Q: What does PBE0-D3(BJ) give for the gas-phase reaction Ag(OMe) → AgH + HCHO (remark: not checked against measurements)?
A: The single-step enthalpy barrier at 298 K is 110.3 kJ mol⁻¹ and the single-step entropy of the transition state relative to the reactants at 298 K and 1 bar is 1 J/(mol K).

Q: What does a collision-limit estimate on ωB97M(2)//PBE0-D3(BJ) give for the gas-phase reaction SiH3(dmp) → SiH3 + dmp (dmp: 3-dimethylaminopropyl) (remark: not checked against measurements)?
A: The log10 of an upper bound on the high-pressure rate constant in s⁻¹ at 200 °C is -20.6, the log10 of an upper bound on the high-pressure rate constant in s⁻¹ at 300 °C is -13.5 and the log10 of an upper bound on the high-pressure rate constant in s⁻¹ at 400 °C is -8.6.